Formula; Space group; Functional; V/N [Å³ per atom]
Cr3C; Immm, No. 71; HSEsol; 9.7
CuAg7; Fmmm, No. 69; r²SCAN+D3(BJ)-ATM; 16.4